Computed values

gas-phase dissociative electron attachment e⁻ + HfMe3 → HfMe2⁻ + CH3 by r2SCAN-D4//ωB97X-D3(BJ) (remark: not checked against measurements) => thermochemical reaction threshold ΔE(0 K) 2.69 eV
gaseous ReF3, name: rhenium trifluoride by ωB97M-V//ωB97X-D3(BJ) (remark: not checked against measurements) => vertical IP 9.12 eV, ionization energy (adiabatic) 9.02 eV, vertical electron affinity (VEA) 0.89 eV, adiabatic electron affinity (EA_a) 1.89 eV, anion vertical detachment energy 2.32 eV